F-decorated V_N near the interface of h-BN on 1L WSe$_{2}$, 1.9 Å into the h-BN from interface 1 / HISS (remark: one site in one model; includes a wider rearrangement of the stack; its depth differs with its charge; not checked against measurements) / passivation reaction energy (negative if exothermic) exchanging atoms with F2 molecules (Fermi level at mid-gap of monolayer WSe2) -4.55 eV / passivation reaction energy (negative if exothermic) from HF, releasing 1/2 H2 (Fermi level at mid-gap of monolayer WSe2) -1.51 eV
Ge dangling bond (backed by two Ge and one Si) with added F near the interface of SiO2 on relaxed Si0.25Ge0.75(001), located in Si$_{0.25}$Ge$_{0.75}$, interface 2 at a distance of 0.5 Å / HISS (remark: one site in one model; the site was built around H, so may be tight; a lower structure may be missing; not checked against measurements) / passivation reaction energy (negative if exothermic) exchanging atoms with F2 molecules (Fermi level at mid-gap of Si0.25Ge0.75) -3.99 eV / passivation reaction energy (negative if exothermic) from HF, releasing 1/2 H2 (Fermi level at mid-gap of Si0.25Ge0.75) -0.95 eV
an O vacancy with added 2 F near the interface of HfO2 on Ge(001), 0.4 Å into the amorphous HfO2 from interface 1, the upper (001) face of Ge against HfO2 / HISS (remark: one site in one model; includes a wider rearrangement of the stack; not checked against measurements) / passivation reaction energy (negative if exothermic) exchanging atoms with F2 molecules (Fermi level at mid-gap of Ge) -8.94 eV / passivation reaction energy (negative if exothermic) from 2 HF, releasing H2 (Fermi level at mid-gap of Ge) -2.86 eV
O-vacancy–2F complex near the Al$_{2}$O$_{3}$/In$_{0.5}$Ga$_{0.5}$As(001) interface, In$_{0.5}$Ga$_{0.5}$As cation-terminated, 0.1 Å into In$_{0.5}$Ga$_{0.5}$As from interface 1 (cation-terminated top (001) face of In$_{0.5}$Ga$_{0.5}$As, in contact with Al$_{2}$O$_{3}$) / DFT (r2SCAN) (remark: one site in one model; a nearby site is lower; a lower state of another sort isn't counted; not checked against measurements) / passivation reaction energy (negative if exothermic) exchanging atoms with F2 molecules (Fermi level at mid-gap of In0.5Ga0.5As) -7.88 eV / passivation reaction energy (negative if exothermic) from 2 HF, releasing H2 (Fermi level at mid-gap of In0.5Ga0.5As) -2.24 eV
O vacancy with added 2 F near the interface of nitrided SiO2 on the polar faces of 4H-SiC, 0.9 Å from interface 1 on the nitrided amorphous SiO$_{2}$ side, Si face (0001) of 4H-SiC / DFT (r2SCAN) (remark: one site in one model; not checked against measurements) / passivation reaction energy (negative if exothermic) exchanging atoms with F2 molecules (Fermi level at mid-gap of 4H-SiC) -9.61 eV / passivation reaction energy (negative if exothermic) from 2 HF, releasing H2 (Fermi level at mid-gap of 4H-SiC) -3.98 eV
O vacancy with added 2 F near the interface of SiO2 on Si0.75Ge0.25(001) strained to Si, depth in a-SiO$_{2}$ = 1.8 Å, relative to interface 1 / HISS (remark: one site in one model; its depth differs with its charge; not checked against measurements) / passivation reaction energy (negative if exothermic) exchanging atoms with F2 molecules (Fermi level at mid-gap of Si0.75Ge0.25) -9.53 eV / passivation reaction energy (negative if exothermic) from 2 HF, releasing H2 (Fermi level at mid-gap of Si0.75Ge0.25) -3.45 eV